## HgSnSe in Cmme
HSE06 results
calculated Eg: 0.00 eV

## ScN (scandium nitride) in P4_2/mnm
HSE06 results
50th-percentile optical transition energy: 7.460 eV

## LaSc3As2P2 in Cmmm, 1/1 superlattice
PBEsol results
atomic volume: 21.1 Å³/atom

## MgVIrZn in F-43m
r2SCAN results
ρ_calc: 9.694 g cm⁻³
average nearest-neighbour interatomic distance: 2.646 Å
length of lattice vector a: 6.110 Å
average bond length from V to its 8 closest atoms: 2.646 Å

## Pd2Pb2SeS in Pc, 2/2 superlattice
MACE-MPA-0 (machine-learned potential) results
remark: doubtful: it relaxed to a cell whose proportions differ from the given one's by over 8%
Hill-averaged shear modulus GH: 15.25 GPa
aggregate Young's modulus Y (VRH): 42.17 GPa
frequency of the highest optical mode at Γ in the computed cell: 216.1 cm-1
isotropic Poisson ratio (VRH): 0.383
longitudinal wave velocity of the polycrystalline aggregate: 2.958 km/s
transverse elastic wave velocity in the polycrystal: 1.290 km/s

## Nb2Co4AlGa in P4/nmm, 2 + 2 superlattice
PBEsol+DMFT results
maximum PM-phase persistent d-shell moment: 0.558 μB
max. d-shell μ_inst: 1.703 μB
effective mass enhancement: 1.996

## CoNiAu2Cu2In2 in P-4m2, 1/1 superlattice
PBEsol results
remark: not the ground state
density of states N(E) averaged over approximately EF ± 0.4 eV: 0.550 states/eV per atom
electron spin polarization in an energy window around EF: -17.22 %
maximum spin magnetic moment on a single atom: 0.546 μB

## Li2MnBr4 in Cmmm
HISS results
magnetization M: 0.71 μB per atom

## Nb2AgRuIr2Cu2 in Pmmm, 2/2 superlattice
mBEEF results
density of states N(E) averaged over approximately EF ± 0.4 eV: 0.646 states/eV per atom

## CuBSeS in I212121, 1 + 1 superlattice
rSCAN results
E_f: -0.31 eV per atom

## BaSrHgSn in P4/mmm, 1/1 superlattice
TPSS results
remark: doubtful: it includes the strain energy of another functional's geometry
E_f: -0.64 eV per atom

## Ge2InGaBi2Se2 in P3m1, 1/1 superlattice
r²SCAN+D3(BJ) results
remark: doubtful
effective mass of electrons: 0.56 mₑ

## L10 CoNi in P4/mmm, 1/1 superlattice
LDA results
atomic volume: 10.1 Å³/atom

## SiGeS2Se2 in C2/m, 1/1 superlattice
PET-OMat-S+D3(BJ) (machine-learned potential) results
atomic volume: 26.2 Å³/atom

## TiPdAu in Cmmm, 1/1 superlattice
optPBE-vdW results
atomic volume: 16.5 Å³/atom

## Zn4S2TeSe in I-4, 1/1 superlattice
SCAN+rVV10 results
hole effective mass mh* harmonically averaged over directions: 0.363 mₑ